DFT results

PBEsol+DMFT run on trigonal Rh₄NiPt₅ [P3m1] finished: largest lasting moment of a d shell in the paramagnet = 0.438 μB, largest instantaneous moment of a d shell = 1.336 μB, mass enhancement of the quasiparticles = 1.326
PBEsol+DMFT run on Fe5Al3 [Cmmm], +1.5% uniaxial strain along [001], other dimensions held finished: largest lasting moment of a d shell in the paramagnet = 2.095 μB, largest instantaneous moment of a d shell = 2.462 μB
PBEsol+DMFT run on tetragonal TiCoCu [I4mm], biaxial ε_∥ = +0.8%, (001) plane finished: largest lasting moment of a d shell in the paramagnet = 0.377 μB, largest instantaneous moment of a d shell = 1.619 μB, mass enhancement of the quasiparticles = 1.490
PBEsol+DMFT run on orthorhombic Hf₃NiO [Cmcm], constrained to the Hf₃NiN lattice finished: largest lasting moment of a d shell in the paramagnet = 0.046 μB, largest instantaneous moment of a d shell = 1.066 μB, mass enhancement of the quasiparticles = 1.052
PBEsol+DMFT run on orthorhombic RuPN [Pmn2₁], ordered, space group Pmn21 finished: largest lasting moment of a d shell in the paramagnet = 0.000 μB, largest instantaneous moment of a d shell = 1.431 μB
PBEsol+DMFT run on HfTiAsB [P63mc], on the lattice of HfTiAsP finished: largest lasting moment of a d shell in the paramagnet = 0.055 μB, largest instantaneous moment of a d shell = 1.526 μB, mass enhancement of the quasiparticles = 1.071
PBEsol+DMFT run on Mn2Pd3Al [P4mm] finished: largest lasting moment of a d shell in the paramagnet = 3.918 μB, largest instantaneous moment of a d shell = 4.006 μB
PBEsol+DMFT run on L12 FePt₃, at 2.5 GPa (remark: not the ground state) finished: largest lasting moment of a d shell in the paramagnet = 2.906 μB, largest instantaneous moment of a d shell = 3.046 μB
PBEsol+DMFT run on rhombohedral MnB₂ [R3̄m] finished: largest lasting moment of a d shell in the paramagnet = 0.424 μB, largest instantaneous moment of a d shell = 1.904 μB, mass enhancement of the quasiparticles = 1.517
PBEsol+DMFT run on rhombohedral Na₃VSSe₃ [R3m], constrained to the Ag₃VSSe₃ lattice finished: largest lasting moment of a d shell in the paramagnet = 0.041 μB, largest instantaneous moment of a d shell = 1.718 μB
PBEsol+DMFT run on hexagonal W₃TiS₈ [P6̄m2] finished: largest lasting moment of a d shell in the paramagnet = 0.084 μB, largest instantaneous moment of a d shell = 1.480 μB, mass enhancement of the quasiparticles = 1.065
PBEsol+DMFT run on tetragonal TaPdAg [I4mm] finished: largest lasting moment of a d shell in the paramagnet = 0.022 μB, largest instantaneous moment of a d shell = 0.806 μB, mass enhancement of the quasiparticles = 1.008
PBEsol+DMFT run on monoclinic FeV₂S₆ [C2/m] finished: largest lasting moment of a d shell in the paramagnet = 0.278 μB, largest instantaneous moment of a d shell = 1.766 μB, mass enhancement of the quasiparticles = 1.222
PBEsol+DMFT run on tetragonal Co₄Ga [I4/m] finished: largest lasting moment of a d shell in the paramagnet = 0.559 μB, largest instantaneous moment of a d shell = 1.529 μB, mass enhancement of the quasiparticles = 1.938
PBEsol+DMFT run on orthorhombic ZrNiAs [Cmcm] finished: largest lasting moment of a d shell in the paramagnet = 0.072 μB, largest instantaneous moment of a d shell = 1.043 μB, mass enhancement of the quasiparticles = 1.112
PBEsol+DMFT run on rhombohedral Mg₄RhHg₂Ag [R3̄m] finished: largest lasting moment of a d shell in the paramagnet = 0.054 μB, largest instantaneous moment of a d shell = 0.928 μB, mass enhancement of the quasiparticles = 1.041
PBEsol+DMFT run on hexagonal HoCo₃Cu₂ [P6/mmm] finished: largest lasting moment of a d shell in the paramagnet = 0.741 μB, largest instantaneous moment of a d shell = 1.562 μB, mass enhancement of the quasiparticles = 2.418
PBEsol+DMFT run on monoclinic InCrO₂ [C2/m], biaxial ε_∥ = +0.75%, (010) plane finished: largest lasting moment of a d shell in the paramagnet = 2.924 μB, largest instantaneous moment of a d shell = 3.068 μB
PBEsol+DMFT run on tetragonal RuNi₂AlC [P4/mmm] finished: largest lasting moment of a d shell in the paramagnet = 0.097 μB, largest instantaneous moment of a d shell = 1.482 μB, mass enhancement of the quasiparticles = 1.210
PBEsol+DMFT run on tetragonal Rb₂MoOCl₅ [I4mm] finished: largest lasting moment of a d shell in the paramagnet = 0.928 μB, largest instantaneous moment of a d shell = 1.736 μB
PBEsol+DMFT run on tetragonal PtRhCo₈ [P4/m], biaxial ε_∥ = +1%, (001) plane finished: largest lasting moment of a d shell in the paramagnet = 0.970 μB, largest instantaneous moment of a d shell = 1.697 μB, mass enhancement of the quasiparticles = 2.567
PBEsol+DMFT run on FeB-type MnB [Pnma] finished: largest lasting moment of a d shell in the paramagnet = 1.246 μB, largest instantaneous moment of a d shell = 2.241 μB, mass enhancement of the quasiparticles = 2.973
PBEsol+DMFT run on V₂GaC MAX phase, +2% equibiaxial strain in (0001), other strain components zero finished: largest lasting moment of a d shell in the paramagnet = 0.147 μB, largest instantaneous moment of a d shell = 1.806 μB, mass enhancement of the quasiparticles = 1.218
PBEsol+DMFT run on TaCo2 [Fd-3m], +1.5% biaxial strain in the (001) plane finished: largest lasting moment of a d shell in the paramagnet = 0.242 μB, largest instantaneous moment of a d shell = 1.487 μB, mass enhancement of the quasiparticles = 1.380
PBEsol+DMFT run on tetragonal HfZrIr₂Co₂Tl₂ [P4̄m2] finished: largest lasting moment of a d shell in the paramagnet = 0.855 μB, largest instantaneous moment of a d shell = 1.568 μB, mass enhancement of the quasiparticles = 2.553
PBEsol+DMFT run on Fe3CoPt2 [P2/m], -1.2% biaxial strain in the (010) plane finished: largest lasting moment of a d shell in the paramagnet = 2.392 μB, largest instantaneous moment of a d shell = 2.690 μB
PBEsol+DMFT run on trigonal Cr₄Zn₂CS [P3̄m1] (remark: not the ground state) finished: largest lasting moment of a d shell in the paramagnet = 1.921 μB, largest instantaneous moment of a d shell = 2.756 μB, mass enhancement of the quasiparticles = 3.077
PBEsol+DMFT run on tetragonal MnPt₂Cd [P4/mmm] finished: largest lasting moment of a d shell in the paramagnet = 3.945 μB, largest instantaneous moment of a d shell = 4.048 μB
PBEsol+DMFT run on tetragonal Co₄Cu₅ [I4/mmm] finished: largest lasting moment of a d shell in the paramagnet = 1.106 μB, largest instantaneous moment of a d shell = 1.666 μB, mass enhancement of the quasiparticles = 3.105
PBEsol+DMFT run on CoNi3 [Pmmn] finished: largest lasting moment of a d shell in the paramagnet = 1.214 μB, largest instantaneous moment of a d shell = 1.729 μB, mass enhancement of the quasiparticles = 2.487
PBEsol+DMFT run on cubic NbIrPb [F4̄3m] finished: largest lasting moment of a d shell in the paramagnet = 0.000 μB, largest instantaneous moment of a d shell = 1.711 μB
PBEsol+DMFT run on cubic TaFe₄Hg [F4̄3m] finished: largest lasting moment of a d shell in the paramagnet = 1.285 μB, largest instantaneous moment of a d shell = 2.130 μB, mass enhancement of the quasiparticles = 3.036